First-principles data

r2SCAN gives Ti7SiN8 (space group Fm-3m) a Ti phonon band center of 255 cm⁻¹, a Si phonon band center of 337 cm⁻¹ and a N phonon band center of 533 cm⁻¹.

r2SCAN gives SrPdIrO6 (space group P-31c) an E above hull of 0.0 meV/atom, a cohesive energy of 4.60 eV/atom, a ρ_calc of 6.38 g cm⁻³ and a formation energy with SOC of -1.271 eV/atom.

r²SCAN + spin-orbit coupling gives CsAu3Se2 (space group P-3m1) an undoped electrical conductivity over relaxation time along the a axis at 900 K of 0.00011 ×10¹⁸ per Ω m s and a σc/τ (undoped, 900 K) of 7e-05 ×10¹⁸ per Ω m s.

r²SCAN+U predicts that K2Co3V2O8(OH)2 (space group C2/m) (at a temperature of 300 K) has a lattice thermal conductivity of 3.4 W/m-K, a lattice thermal conductivity κl in the absence of isotopic disorder of 3.4 W/m-K, a κph with boundary scattering for 100 nm grains of 2.5 W/m-K, a lattice heat diffusivity of 1.4 mm²/s, a constant-volume heat capacity of 2.48 MJ/(m³ K) and a heat-capacity-weighted anharmonic linewidth-to-frequency ratio in percent of 3.4.

r²SCAN+rVV10 predicts that TeSe2 (space group C2) has a vib. free energy (50 K) of 20 meV/atom, a vib. free energy (100 K) of 12 meV/atom, a vib. free energy (200 K) of -16 meV/atom, a vib. free energy (298 K) of -56 meV/atom, a vib. free energy (600 K) of -224 meV/atom and a vib. free energy (1000 K) of -506 meV/atom.

r2SCAN gives Na2Si2O5 (space group P2_1/c) (at a temperature of 300 K) a median speed of the phonons responsible for heat conduction along the easiest heat-flow direction of 2.6 km/s and a median lifetime of heat-carrying phonons along the direction of highest thermal conductivity of 4.2 ps.

r2SCAN gives SrGe2P2 (space group P42mc) an elastic modulus c11 of 132 GPa, an elastic modulus c12 of 14.3 GPa, an elastic modulus c13 of 26.8 GPa, an elastic modulus c33 of 106 GPa, an elastic modulus c44 of 26.4 GPa and an elastic modulus c66 of 16.3 GPa.

r2SCAN gives ordered BeTe0.5Se0.5 (space group P-4m2) (remark: without LO-TO splitting) an ω_max(Γ) of 567 cm⁻¹.

r²SCAN+U predicts that CoSc2IrO8 (space group Cmmm) (at a temperature of 600 K) has an upper cut-off frequency enclosing 50% of the integrated spectral thermal conductivity κ(ω) for 100 nm grains of 92 cm⁻¹ and an upper cut-off frequency enclosing 90% of the integrated spectral thermal conductivity κ(ω) for 100 nm grains of 324 cm⁻¹.

r²SCAN+U gives Sr4CoTaO8 (space group Cmmm) a Sr phonon band center of 144 cm⁻¹, a Co phonon band center of 331 cm⁻¹, a Ta phonon band center of 194 cm⁻¹ and an O phonon band center of 413 cm⁻¹.

r²SCAN + spin-orbit coupling predicts that n-type conduction in Ag2GeF6 (space group P2_1/c) has a thermoelectric power at 300 K and a carrier density of 1e+18 cm⁻³ of -402 μV K⁻¹, a thermoelectric power at 300 K and a carrier density of 1e+19 cm⁻³ of -212 μV K⁻¹ and a thermoelectric power at 300 K and a carrier density of 1e+20 cm⁻³ of -68 μV K⁻¹.

r2SCAN gives Na2SnO3 (space group C2/c) (at 600 K) a lattice thermal conductivity of 2.8 W/m-K, a lattice thermal conductivity κl in the absence of isotopic disorder of 2.8 W/m-K, a κph with boundary scattering for 100 nm grains of 2.4 W/m-K, a lattice heat diffusivity of 0.86 mm²/s, a constant-volume heat capacity of 3.26 MJ/(m³ K) and a heat-capacity-weighted anharmonic linewidth-to-frequency ratio in percent of 4.3.